Simulation summary

formula & space group & method & result & experimental value \\
\hline
Ca$_{3}$Zn$_{8}$Al$_{3}$ & Immm, no. 71 & r2SCAN & lightness (L*) 86; CIE a* 0.00; b* value 0.00; C* (CIELAB color) 0.00 & - \\
Li6Ir2Ge & R-3m & r2SCAN & Li-site V$_{zz}$ 0.19 ×10²¹ V/m²; (V$_{xx}$ − V$_{yy}$)/V$_{zz}$ at the Li site 0.19; unsigned quadrupole coupling constant (QCC) of Li 0.184 MHz; highest pure quadrupole resonance frequency of lithium 0.093 MHz; Ge-site V$_{zz}$ -18.5 ×10²¹ V/m²; (V$_{xx}$ − V$_{yy}$)/V$_{zz}$ at the Ge site 0.00 & - \\
β-SnF$_{2}$ & P2$_{1}$2$_{1}$2$_{1}$, no. 19 & r2SCAN & compression modulus 13 GPa & SnF2 (monoclinic, C2/c): bulk modulus = 17.19 GPa (single crystal, 293 K, adiabatic, Hill average of single-crystal constants, ultrasonic pulse) \\
AgBSe$_{2}$ & I$\bar{4}$2d, no. 122 & HSE06 & computed electronic band gap 2.6 eV & - \\
Na$_{6}$VF$_{12}$ & P$\bar{1}$, no. 2 & r2SCAN & energy above the convex hull 56 meV per atom; cohesive energy of the solid 3.92 eV/atom; theoretical density 2.72 g cm⁻³ & - \\
SrMgCo$_{2}$F$_{8}$ & P2/m, no. 10 & r²SCAN+U & average Bader volume per Sr atom 16.2 Å^3; average Bader volume per Mg atom 4.6 Å^3; average Bader volume per Co atom 9.9 Å^3; average Bader volume per F atom 14.5 Å^3 & - \\
ordered GaI$_{0.8}$Br$_{0.2}$ & I4, no. 79 & r²SCAN+rVV10 & formation energy from the elements -0.3 eV/atom & - \\
LiTbP4O12 & C2/c & r2SCAN & average Li Bader charge 0.91 e; average Tb Bader charge 2.38 e; average P Bader charge 3.89 e; average O Bader charge -1.57 e & - \\